* YNi2Sn2 (I4/mmm): r²SCAN density 7.54 g/cm³, energy above competing phases 75 meV/atom, cohesive energy 4.43 eV/atom, states at Fermi level 0.64 per eV per atom
* ordered Na0.25Li0.75Si (Cc): GGA-PBE density 1.91 g/cm³, energy above competing phases 56 meV/atom, cohesive energy 3.12 eV/atom, states at Fermi level 0.024 per eV per atom
* MgZrS2 (R-3m), no spin: r²SCAN density 4.24 g/cm³, cohesive energy 4.90 eV/atom, states at Fermi level 0.26 per eV per atom
* RuSb2Te (P-1): r²SCAN density 7.71 g/cm³, energy above competing phases -39 meV/atom, cohesive energy 3.72 eV/atom